Task: estimate the r2SCAN+rVV10 result for BMe3 adsorbed on bare Ru(0001) (coverage 0.99 per nm², intact).
Answer: shortest B-Ru bond length between adsorbate and surface 2.53 Å, shortest C-Ru bond length between adsorbate and surface 2.38 Å, shortest H-Ru bond length between adsorbate and surface 1.88 Å, largest change in C-H bond length on adsorption 0.071 Å and largest change in B-C bond length on adsorption 0.050 Å